Calculated properties

crystal; symmetry; system; method; substitution energy [eV]
monoclinic ordered Sn0.25Ge0.75O2; P2/m, no. 10; Cl_O (site 3 of 4), 1 out of 32; r2SCAN+D3(BJ)-ATM; 4.94